DFT results

Compound & Space group & Case & Theory & Remark & Result \\
\hline
amorphous SiO$_2$ with 4.1 OH/nm² & - & reaction O-H* + RuO4 → O-RuO3(OH)* at a full inhibitor layer of butylphosphonic acid (bound by BuPO3H2 + OH* → PC4H10O3* + H2O; 3.4 per nm²), in-plane cell area 1.45 nm², pressure of the gas 10 Pa & transition-state theory on HSE06-D3(BJ)//r2SCAN+rVV10 & not checked against measurements; one patch of a glass that a learned potential made; the slab has a lower form; with estimated vibrations & log10 of the rate constant of the reaction from the adsorbed state in s⁻¹ (250 °C) -9.7 \\
polar orthorhombic HfO$_2$ (space group Pca2₁) & - & in-plane lattice fixed to the polar phase's (001) plane at -2% biaxial strain, most stable orientation of this phase & HSE06 on r2SCAN+rVV10 geometries & not checked against measurements & highest filled level relative to the polar Pca21 film's (aligned at the anions) -0.08 eV; lowest empty level relative to the polar Pca21 film's (aligned at the anions) -0.10 eV \\
W (110), bare & - & reaction Ru(tmm)(CO)3 → C7H5O3Ru* + H* (by C-H scission; Ru(tmm)(CO)3 = tricarbonyl(trimethylenemethane)ruthenium) at a full inhibitor layer of trimethoxy(propyl)silane (bound by Si(nPr)(OMe)3 → SiC5H13O2* + CH2O* + ½ H2; 2.0 per nm²), 1.48 nm² supercell & rev-vdW-DF2//r2SCAN+rVV10 & not checked against measurements; an unconfirmed saddle; the inhibitors move aside, over an unknown barrier & transition-state energy (relative to the separated reactants) 1.43 eV; activation barrier (from the adsorbed state) 2.01 eV; shift of the transition-state energy by the inhibitor (inhibited less uninhibited surface, each at its best site) 6.43 eV \\
wurtzite gallium(III) nitride & - & V$_\text{Ga}$-mediated Al$_\text{Ga}$ diffusion, path: the lowest for long-range travel within one plane, charge -3 & r²SCAN & a rival form or path lies close; not checked against measurements & migration volume (positive if pressure raises the barrier) -3.3 Å³; slope of the migration barrier with tensile biaxial strain in the (001) plane 77 meV/%; slope of the migration barrier with tensile strain under uniaxial stress along [100] (minimum over orientations) -25 meV/%; slope of the migration barrier with tensile strain under uniaxial stress along [100] (maximum over orientations) 128 meV/% \\
reaction Ti(N(CH3)2)4* + H* → Ti(N(CH3)2)3* + HN(CH3)2* on Si-terminated TiSi(210) (axes b < c < a) & - & - & harmonic transition-state theory on r2SCAN+rVV10//rev-vdW-DF2 & the same calculation in rev-vdW-DF2 missed its lab check on barriers & log10 of the forward rate constant in s⁻¹ (200 °C, per site at unit coverages) 5.4; log10 of the forward rate constant in s⁻¹ (300 °C, per site at unit coverages) 6.8; log10 of the forward rate constant in s⁻¹ (400 °C, per site at unit coverages) 7.8; log10 of the backward rate constant in s⁻¹ (300 °C, per site at unit coverages) -3.2 \\
β-silicon nitride & P6$_3$/m & rhenium incorporated on the silicon sublattice (Re$_\text{Si}$), global-minimum configuration found for each charge state & DD-r2SCAN & the supercell may bias an open shell's anisotropy; not checked against measurements & slope of the formation energy with tensile biaxial strain in the (001) plane (charge +1, Fermi level at the valence band top) -144 meV/%; slope of the formation energy with tensile strain under uniaxial stress along [100] (charge +1, Fermi level at the valence band top, minimum over orientations) -106 meV/%; slope of the formation energy with tensile strain under uniaxial stress along [100] (charge +1, Fermi level at the valence band top, maximum over orientations) 16 meV/% \\
gaseous OsI2 & - & name: osmium diiodide & CCSD(T)//ωB97X-D3(BJ) & not checked against measurements; probably a little low, as the bonds to iodine come out too short & vertical electron affinity 2.80 eV; anion vertical detachment energy 2.87 eV \\
the coincidence interface of Al(111) with Ti(0001) & - & matched at 13:12 surface cells, rotated by 16.1°, Ti strained by 0.2% and 0.2% & RPBE & the same calculation in r2SCAN missed its lab check; an idealized interface; a lower structure may exist; the misfit has moved into the conductor & work of adhesion 2.78 J/m² \\
(33$\bar{6}$7) symmetric tilt boundary about the [1$\bar{1}$00] axis in hexagonal close-packed Ru & - & - & RPBE & the same calculation in r2SCAN missed its lab check & grain boundary energy 1.677 J/m² \\
reaction CoCp2* → Co(cyclo[CCHCHCHCH])(Cp)* + H* on Co/Si-terminated CoSi(100) precovered with 20.5 Co per nm² & - & surface cell area 1.56 nm² & harmonic transition-state theory on r2SCAN+rVV10//rev-vdW-DF2 & the same calculation in rev-vdW-DF2 missed its lab check on clean surfaces' barriers; the energy of spin polarization is rev-vdW-DF2's; the slab's lower magnetic state isn't used; may be too fast, as any rise to the separated fragments isn't counted & log10 of the reaction probability per collision from the gas (300 °C) 0.0 \\
InGaZnO$_4$ (IGZO) & P2/m & iridium incorporated on the gallium sublattice (Ir$_\text{Ga}$), cation-ordered cell, M = 1 μB at charge +3, M = 0 μB at charge +2 & r²SCAN & one charge would lose its carrier to a band; from an extrapolated curve; such values missed their lab check & relaxation energy (charge +3, from the geometry of charge +2) 0.56 eV; Huang Rhys factor (charge +3, from the geometry of charge +2) 16 \\
the gas-phase reaction In(OiPr) → In + OiPr & - & - & CCSD(T)//PBE0-D3(BJ) & not checked against measurements; spin-orbit coupling is treated only roughly & bond dissociation enthalpy at 298 K 344.6 kJ/mol \\